We ran revTPSS on a (100) slab of orthorhombic Ir$_{2}$NbSb$_{2}$Y in Pmn2$_{1}$, #31 (8.9 Å thin film) and found that its electron affinity is 3.92 eV. When the (100) surface of Cs2SnBr4I2 in I4/mmm (11.9 Å film) is calculated with DFT-PBEsol, the electron affinity is 5.30 eV.